crystal	symmetry	theory	result
orthorhombic Sc3RhB7	Cmcm	r2SCAN meta-GGA	dNN(B–B) 1.76 Å; Rh–B nearest-neighbor distance 2.24 Å; Sc–B nearest-neighbor distance 2.46 Å
tetragonal Cu4CrS4	I-42m	r2SCAN meta-GGA	Cr–S nearest-neighbor distance 2.24 Å; Cu–S nearest-neighbor distance 2.30 Å
tetragonal ordered Na2Se0.8S0.2	I4/m	r2SCAN+rVV10	Na–S nearest-neighbor distance 2.85 Å; Na–Se nearest-neighbor distance 2.91 Å
rhombohedral BiNb3(PO4)6	R3	r2SCAN meta-GGA	P–O nearest-neighbor distance 1.49 Å; Nb–O nearest-neighbor distance 1.95 Å; Bi–O nearest-neighbor distance 2.30 Å
tetragonal Na2Mg2BiAs	P4mm	r2SCAN+rVV10	Mg–As nearest-neighbor distance 2.72 Å; Mg–Bi nearest-neighbor distance 2.91 Å; Na–As nearest-neighbor distance 3.05 Å; Na–Bi nearest-neighbor distance 3.11 Å
triclinic C12H26Cl4N2O2Pt	P-1	r2SCAN+rVV10	N–H nearest-neighbor distance 1.01 Å; H–C nearest-neighbor distance 1.09 Å; N–C nearest-neighbor distance 1.29 Å; C–O nearest-neighbor distance 1.32 Å; N–Pt nearest-neighbor distance 2.02 Å; Pt–Cl nearest-neighbor distance 2.33 Å
Pd3Cu2Zn4	C2/m	r2SCAN meta-GGA	Pd–Zn nearest-neighbor distance 2.53 Å; Cu–Zn nearest-neighbor distance 2.60 Å
Fr2NaGa3F12	R-3m	r2SCAN meta-GGA	Ga–F nearest-neighbor distance 1.83 Å; Na–F nearest-neighbor distance 2.27 Å; Fr–F nearest-neighbor distance 3.13 Å